Within r2SCAN on HSE06 geometries, an interstitial hydrogen atom paired with a magnesium-for-aluminum substitution in θ-Al₂O₃ (space group C2/m) (charge +1, spin 1/2, on the Al site with 6 O at a mean 1.93 Å, about C1 symmetry, nucleus: Al with 6 O at 1.87 to 1.98 Å, 1.98 Å from the atom with the most spin) (remark: HSE06, which gave the structure, may spread the hole too far; the isotropic part lacks core polarization) is found to have an isotropic ²⁷Al hyperfine coupling a of -13.4 MHz and an axial ²⁷Al hyperfine coupling b (A∥ = a + 2b) of 0.62 MHz.